{"formula": "monoclinic HfO2", "sg": "P21/c", "case": "Sc on Hf's site, net spin 1 μB at charge 0 and 0 μB at charge -1", "xc": "HSE", "remark": "the same atoms are lower as another defect; the host also self-traps holes; such energies were too low in their lab check", "optical ionization energy (vertical) for hole detrapping from charge 0 [eV]": 1.85}